DFT results

DFT (r2SCAN) gives a neutral Hf vacancy (V$_{\mathrm{Hf}}$) in Hf1 In1 Ir1 (space group P$\bar{6}$2m, No. 189) (27-atom cell, from the pure elements) a formation energy of 3.28 eV.
DFT (PBEsol) gives Os1 Ru3 Ta4 (space group C2, No. 5) a formation energy of -0.20 eV/atom.
DFT (r2SCAN) predicts that Ba2 Mn1 O6 Zr1 (space group Fm$\bar{3}$m, No. 225) (remark: not the ground state) has a bulk modulus of 173 GPa.
DFT (PBEsol) predicts that Fe1 Ni3 Pd2 Pt2 (space group P2/m, No. 10) has a bulk modulus of 227 GPa.
LMBJ gives a Bi atom occupying a Mg lattice site (Bi$_{\mathrm{Mg}}$) (site 2 of 2) in Mg2 O4 Si1 (space group P$\bar{3}$m1, No. 164) (1 in 12) a calculated widest gap near the Fermi level of 2.893 eV and a calculated gap between filled and empty levels of 2.379 eV. Experiment gives undoped Mg2 O4 Si1 (forsterite, Pnma) a band gap of 7.8 eV.
PBEsol+D3 gives a (1 0 0)-oriented surface of Ag1 Cl5 K4 (space group I4, No. 79) (19.1 Å film) a calculated smallest direct gap of 3.297 eV.
DFT (PBEsol) predicts that the (110) surface of HfPd4Au4 (space group I4/mmm) (12.2 Å film) has a work function of 4.96 eV.
DFT (r2SCAN) predicts that the (110) surface of pyrite-type PbO2 (space group Pa-3) (7.6 Å film) has a calculated band gap of 0.35 eV. As measured, bulk PbO2 (β, P42/mnm) has an optical gap of 1.7 eV.
DFT (r2SCAN) gives MgHgTe2 (space group Pmn21) an electron effective mass of 0.11 m_e.
TM gives a neutral Pd vacancy (V$_{\mathrm{Pd}}$) (site 3 of 7) in Ag3 Pd13 (space group Amm2, No. 38) (32-atom cell) a density of states within about 0.4 eV of the Fermi level of 1.386 states/eV per atom.
HISS predicts that HgZnTe2 (space group Pna21) has a calculated smallest direct gap of 1.329 eV.
mBEEF predicts that an Au atom occupying an Ag lattice site (Au$_{\mathrm{Ag}}$) in Heusler ScAg$_2$In (1 in 16) has a density of states within about 0.4 eV of the Fermi level of 0.371 states/eV per atom.
mBEEF gives Al2 La1 Si2 (space group Fmmm, No. 69) a volume of 18.8 Å³/atom.
hybrid DFT (HSE06) predicts that Ba3 Mo1 O9 W1 (space group R3c, No. 161) has an energy of mixing from Ba3W2O9 and Ba3Mo2O9 in the R-3c structure of -1.272 meV/atom.
DFT (r2SCAN) gives a neutral W antisite on the Nb site (W$_{\mathrm{Nb}}$) in Nb1 W7 (space group R$\bar{3}$m, No. 166) (32-atom cell, Nb-rich) a formation energy of 0.29 eV.
DFT (PBEsol) predicts that a (0001)-oriented surface of Ga2 Mn2 Si1 (space group P$\bar{3}$m1, No. 164) (10.0 Å film) has a density of states within about 0.2 eV of the Fermi level of 0.567 states/eV per atom, a spin polarisation near the Fermi level of 7.32 % and a largest spin moment on one atom of 2.789 μB.
hybrid DFT (HSE06) predicts that a (11$\bar{2}$0)-oriented surface of In1 Ni1 O3 (space group R3c, No. 161) (10.4 Å film) has a magnetic moment of 0.20 μB/atom.
DFT (PBEsol) predicts that a Sb atom occupying a Si lattice site (Sb$_{\mathrm{Si}}$) (next to 1 Mo, 5 Si and 4 W) in Mo2 Si10 Ta1 W2 (space group I4/mmm, No. 139) (10% Sb) has a density of states within about 0.4 eV of the Fermi level of 0.260 states/eV per atom.
BLYP gives a Ti atom occupying a Sn lattice site (Ti$_{\mathrm{Sn}}$) in Cu3Au-type Ni$_3$Sn (25% Ti) a density of states within about 0.4 eV of the Fermi level of 0.729 states/eV per atom.
DFT-LDA predicts that a neutral Cu vacancy in Ba3Mg2Cu2Sb4 (space group P-3m1) (44-atom cell, from the pure elements) (remark: doubtful: it includes the strain energy of another functional's geometry) has a formation energy of 0.12 eV.
DFT (r2SCAN) predicts that a (10$\bar{1}$0)-oriented surface of Fr3 I1 O1 (space group P6$_3$/mmc, No. 194) (21.1 Å film) has a mean distance to the nearest neighbour of 3.126 Å, a distance between the film's outermost nuclei of 18.83 Å and a shortest distance between two atoms of 2.851 Å.
hybrid DFT (HSE06) gives a (010) slab of Ga1 Ge3 Ti2 (about 11 Å thick (on the ordered crystal's own axes), with Hf for the outermost Ti) a calculated band gap of 0.00 eV.
r2SCAN+rVV10 gives a F atom occupying an O lattice site (F$_{\mathrm{O}}$) (site 1 of 3) in gamma-Ti$_3$O$_5$ (space group C2/c, No. 15) (1 in 20) (remark: doubtful: the average over energy may be far from the value at the Fermi level itself, and can even change the other way) a density of states within about 0.4 eV of the Fermi level of 0.665 states/eV per atom.
r2SCAN+SOC predicts that a Cd atom occupying a Ga lattice site (Cd$_{\mathrm{Ga}}$) in C1 Ga1 Nb2 (space group R$\bar{3}$m, No. 166) (1 in 7) has a substitution energy of 0.60 eV.
DFT (PBEsol) predicts that Sc4C2SSe (space group Amm2) has a volume of 15.4 Å³/atom.
OFR2 gives a Ga atom occupying a Si lattice site (Ga$_{\mathrm{Si}}$) in Ir1 Mo1 Si1 (space group Pnma, No. 62) (1 in 8) (remark: doubtful: it includes the strain energy of another functional's geometry) a substitution energy of 1.29 eV.
WC gives a (1 0 0)-oriented surface of Rh3 Sn1 (space group I4/mmm, No. 139) (4.0 Å film) (remark: doubtful: it includes the strain energy of another functional's geometry) a surface energy of 2.05 J/m2.
DFT (r2SCAN) predicts that an I atom occupying a Cl lattice site (I$_{\mathrm{Cl}}$) in a sheet of Cl2 Hf1 S2 (1 in 12) has an ionization potential of 6.30 eV.
r2SCAN+D3(BJ)-ATM predicts that a neutral Y interstitial (Y$_{\mathrm{i}}$) in C1 Mo2 Si2 Y1 (space group P4/mmm, No. 123) (48-atom cell, from the pure elements) has a formation energy of 4.60 eV.
DFT (r2SCAN) gives F4 K1 Mo1 Na1 O2 (space group P4/nmm, No. 129) a calculated band gap of 1.97 eV.
DFT (r2SCAN) gives a neutral Ga antisite on the P site (Ga$_{\mathrm{P}}$) in Al4 As1 Ga1 P4 (space group I$\bar{4}$, No. 82) (40-atom cell) a net spin moment of the cell of 2 μB and a largest spin moment on one atom of 0.291 μB.
DFT-LDA predicts that a (11$\bar{2}$0)-oriented surface of Br1 K1 O3 (space group R3m, No. 160) (11.9 Å film) has a surface energy of 0.30 J/m2.